monoclinic Au2P3 [#12], -0.8% uniaxial strain parallel to [010] | DFT-LDA | computed E_gap 0.0 eV
monoclinic Cd3In2SnO8 [#8], ε_biax = +1.6% in the (010) plane | HSEsol | computed E_gap 1.5 eV
monoclinic CoZnO2 [#8] | revPBE | computed E_gap 0.0 eV
trigonal GaAlNAs [#156], (0001) biaxial strain, ε∥ = -3%, ε⊥ = 0 | PBE+D3 | computed E_gap 0.0 eV